With HSE12s, we obtain for Cd substituting for Hg in RhHg2 (P4/mmm) (1 in 16) an electronic DOS in a window of about ±0.4 eV centered on the Fermi energy of 0.280 states/eV per atom.
With r2SCAN+D3(BJ)+SOC, we obtain for germanium incorporated on the phosphorus sublattice (Ge_{P}) (site 3 of 6) in triclinic Al₂In₅NP₆ (P1, No. 1) (1 in 12) a ΔE_sub of 2.23 eV.
Calculations on a neutral Sb-on-P antisite in Al4PAsSb2 (R3m) (32-atom cell, from the pure elements) with PBEsol yield a defect formation enthalpy ΔH_f of 0.72 eV.
Calculations on tetragonal MoNb₆Ru (I4/mmm, No. 139) with r2SCAN yield an a of 4.567 Å and a c-axis length of 13.09 Å.